First-principles data

When Ag migration along the fcc Ir Σ11 (113)[1-10] symmetric tilt GB is calculated with PBEsol (remark: the same calculation in r2SCAN missed its lab check), the E_seg relative to the most stable bulk Ir site (negative = bound) is -0.43 eV.